{"compound": "BaNi2P8", "space_group": "I4/mmm", "system": "(211) surface, no spin", "method": "r2SCAN", "remark": "perhaps lowered by a distortion", "surface energy per unit area [J m-2]": 0.36}
{"compound": "PbSnPoTe", "space_group": "R3m", "system": "temperature: 300, bands: hse06", "method": "Boltzmann transport at a constant relaxation time (r2SCAN's bands fitted to HSE06's, with spin-orbit coupling)", "intrinsic (undoped) thermoelectric power at 300 K [uV/K]": -16}